Simulation summary

An O atom (bonded to 2 In, 1 Ga and 1 Zn at 1.84 to 2.31 Å) in glassy InGaZnO4 (no defects, quench #1) was studied in DFT (r2SCAN) (remark: such values missed their lab check; a learned potential made the glass), where its ¹⁷O quadrupole coupling constant (C_Q) equals 4.51 MHz and its electric field gradient asymmetry parameter equals 0.26.